Computed values

[r²SCAN+rVV10] barium lead uranium sulfide (Ba2PbUS6) (space group C2/m, no. 12): density of states effective mass for electrons = 36 m_0, effective conduction band density of states (300 K) = 5.5e+21 per cm³, gap to the next-higher conduction band = 0.20 eV, valence-band hole effective mass = 1.2 m_0, effective hole mass for density of states calculations = 1.1 m_0, effective density of states for holes at T = 300 K = 3.1e+19 per cm³